Computed values

Crystal	Space group	System	Method	Remark	Calculated band gap [eV]
Ta5Co	C2/m	(100) surface, 14.4 Å film	PBEsol	-	0.0
cesium aluminum selenide (CsAlSe2)	Ama2, No. 40	(110)-oriented surface, 8.3 Å thick	HSE06	-	3.2
SnPb5SeTe3S2	Pm, No. 6	-	HSE06	-	0.4
Nb-Ru compound Nb3Ru	Cmcm, No. 63	(110)-oriented surface, 10.4 Å thick	PBEsol	-	0.0
TlAlPo2	I4/mcm, No. 140	-	LDA	-	0.2
Mn-Pd-Al compound MnPdAl2	P4/mmm, No. 123	-	LDA	-	0.0
Ta-Sn compound Ta5Sn	Cmmm, No. 65	(010)-oriented surface, 20.5 Å thick	PBEsol	-	0.0
Si2SeS	C2, No. 5	-	HSE06	-	0.7
tantalum tin platinum selenide (TaSnPt2Se8)	Pm, No. 6	-	r2SCAN+D3(BJ)	-	0.0
barium manganese fluoride (BaMnF4)	Cmc2_1, No. 36	(010)-oriented surface, 22.6 Å thick	PBEsol+DMFT	not the ground state	6.3
tetragonal calcium tungsten oxide	-	-	TPSSh	-	5.2
ScPd5Ag2	-	(100) film, about 8 Å thick ({110} on the underlying tetragonal axes), with Cu for the outermost Ag	r2SCAN	-	0.0